First-principles data

[LDA] Be6NiZn in R-3m, rhombohedral, Ga(Be) (next to 10 Be, 1 Ni and 3 Zn), 1-in-24 replacement: density of states within about 0.4 eV of the Fermi level = 0.186 states/eV per atom
[HSE06] VCu5Al2 in Pmmm, orthorhombic, neutral Cu(V), 32-atom supercell: density of states within about 0.4 eV of the Fermi level = 0.215 states/eV per atom, spin polarisation near the Fermi level = -5.58 %, largest spin moment on one atom = 2.438 μB